Calculations on the (001) surface of AlNO4 (P21) (7.9 Å film) with PBEsol yield an E_vac − E_CBM of 6.35 eV. With PBE+D3(BJ), we obtain for a nanosheet of BiSbS3 (Cm) (1-layer) (remark: doubtful) an E_vac − E_CBM of 5.07 eV. Calculations on the (100) surface of HfTiO4 (P-421m) (7.1 Å film) with PBE yield an E_vac − E_CBM of 5.06 eV. Calculations on the (010) surface of CsRbSiBrI5 (Imm2) (11.9 Å film) with PBEsol yield an E_vac − E_CBM of 5.20 eV. With revTPSS, we obtain for a nanosheet of ordered W0.5Mo0.5S2 (Pm) (1-layer) an E_vac − E_CBM of 4.03 eV. With PBE, we obtain for a (11-20)-oriented surface of ordered YSc0.5Al0.5N2 (R-3m) (slab thickness = 6.6 Å) an E_vac − E_CBM of 1.99 eV. Calculations on a (001)-oriented surface of KSbSe2 (P2/c) (slab thickness = 18.8 Å) with HSE06@PBE yield an E_vac − E_CBM of 3.44 eV. Calculations on a (110)-oriented surface of δ-H4NBr (slab thickness = 5.6 Å) with PBEsol yield an E_vac − E_CBM of 1.85 eV.